{"compound": "L12 TaCo₃", "space_group": "No. 221", "system": "(111)-plane biaxial strain: +2.4%", "method": "r²SCAN", "electronic density of states near the Fermi level (within about 0.2 eV) [states/eV per atom]": 0.734, "⟨vF⟩ [10⁵ m/s]": 2.835, "E_strained − E_unstrained [meV/atom]": 23.16, "half-trace of the in-plane stress tensor (compression negative) [GPa]": 12.54}